Calculated properties

rev-vdW-DF2 predicts that the saddle-point configuration for an inward F hop at the Nb(110) surface (fluorine coverage 1.6 nm⁻², connecting the most favorable sites at most 2.15 Å and 2.15–4.3 Å beneath the surface) has a height h of F above the top atoms of the bare surface of -2.32 angstrom, a closest fluorine–niobium contact distance of 2.07 angstrom and a Bader charge on F of -0.87 e.
rev-vdW-DF2 predicts that the transition state for diffusion of F into the Al-terminated θ-CuAl2(001) surface (weakest-bound F_ads of 7 per cell (9.6 atoms nm⁻²), between its minimum-energy sites on the surface and in the first 2.15 Å below, coadsorbates staying on the surface) (remark: the layer reconstructs the surface, and other reconstructions may be lower; a whole plane shifted sideways, so it may depend on the slab's size; the saddle leads to a state with a displaced host atom) has a height h of F above the top atoms of the bare surface of -0.92 angstrom, a closest fluorine–aluminum contact distance of 1.88 angstrom, a distance from F to its nearest F neighbor in the adlayer of 2.38 angstrom and a Bader charge on F of -1.03 e.
rev-vdW-DF2 gives the saddle-point configuration for an inward F hop at the Ir(111) surface (the most weakly bound atom of an adsorbed layer of 5.2 F atoms/nm² (3 per cell), with the others left on the surface, between its most stable site on the surface and that 2.15 to 4.3 Å deep) (remark: the saddle leads to a state with a displaced host atom; the saddle leads to a state with another adatom moved) a height h of F above the top atoms of the bare surface of -3.37 angstrom, a closest fluorine–iridium contact distance of 2.02 angstrom, a distance from F to its nearest F neighbor in the adlayer of 6.08 angstrom and a Bader charge on F of -0.63 e.
rev-vdW-DF2 gives the transition state of fluorine in-diffusion at the silicon-terminated ZrSi2(021) surface (axes c < a < b, 1.6 F atoms/nm², between its most stable site up to 2.58 Å deep and that 2.58 to 5.16 Å deep) (remark: the saddle leads to a state with a displaced host atom) a height h of F above the top atoms of the bare surface of -3.45 angstrom, a closest fluorine–silicon contact distance of 1.72 angstrom, a closest fluorine–zirconium contact distance of 2.14 angstrom and a Bader charge on F of -0.94 e.
rev-vdW-DF2 gives the transition state for diffusion of F into the Ni-terminated δ-Ni2Si(100) surface (axis setting b < a < c, 1.9 F atoms nm⁻², between the preferred surface site and the preferred site 0 to 2.15 Å below the surface) (remark: the saddle leads to a state with a displaced host atom) a height h of F above the top atoms of the bare surface of -1.72 angstrom, a closest fluorine–silicon contact distance of 1.85 angstrom, a closest fluorine–nickel contact distance of 2.20 angstrom and a Bader charge on F of -0.88 e.
rev-vdW-DF2 predicts that interstitial F beneath the Al-terminated (110) surface of γ-TiAl (indices of the four-atom cell, the most weakly bound atom of an adsorbed layer of 4.4 F atoms/nm² (3 per cell), with the others left on the surface, most stable site up to 2.15 Å deep) has a height h of F above the top atoms of the bare surface of -2.48 angstrom, a closest fluorine–aluminum contact distance of 1.82 angstrom, a closest fluorine–titanium contact distance of 2.16 angstrom, a distance from F to its nearest F neighbor in the adlayer of 2.64 angstrom and a Bader charge on F of -0.98 e.